Simulation summary

[transition-state theory on r2SCAN+rVV10] α-cristobalite SiO2(101) with 4.9 single silanols per nm², reaction O-Co(MeCp)* + H2O → O-Co(OH)* + MeCpH (co-reactant's ligand exchange; following O-H* + Co(MeCp)2 → O-Co(MeCp)* + MeCpH; the grafted Co is bonded to one O and one OH of the surface), 1.63 nm² cell (remark: this method missed its lab check on barriers; a higher saddle may lie on the way; a spin crossing wasn't calculated; the products lie above the transition state; the reference surface relaxed to a lower form): decadic logarithm of the rate per available site in 1/s, from the gas phase over the barrier, at 1 Torr and 100 °C = -2.1, decadic logarithm of the rate per available site in 1/s, from the gas phase over the barrier, at 1 Torr and 200 °C = -1.4, decadic logarithm of the rate per available site in 1/s, from the gas phase over the barrier, at 1 Torr and 300 °C = -0.9, decadic logarithm of the rate per available site in 1/s, from the gas phase over the barrier, at 1 Torr and 400 °C = -0.5, log10 of the rate constant in s⁻¹ from the adsorbed state at 100 °C = -0.9, log10 of the rate constant in s⁻¹ from the adsorbed state at 200 °C = 2.0